Simulation summary

Br2 Ge1 La2, freestanding sheet, ε_biax = +0.8% in plane / DFT-PBEsol / VBM depth below vacuum 4.68 eV
carbon, freestanding sheet, ε_biax = -1.6% in plane / WC (remark: without LO-TO splitting) / highest-frequency Γ mode without LO–TO splitting 1686 1/cm
RuNi2Cu2 (space group I4/mmm) / PET-OMat-S (machine-learned potential) / V/N 11.9 A^3/atom
Mg2OsH6 (space group Fm-3m) / HSE06@PBE / calculated band gap 4.62 eV